First-principles data

hexagonal IrSb (P63mc, No. 186) was studied in PET-MAD-S 1.6 (machine-learned potential), where its formation energy equals 0.2 eV/atom.